First-principles data

compound	space group	functional	mass that the first step gives off as Se [%]
trigonal Ba2Sb2Se5	#164	r2SCAN+rVV10	25.9
Al3SbSe4	Pnma	r2SCAN+rVV10	15.2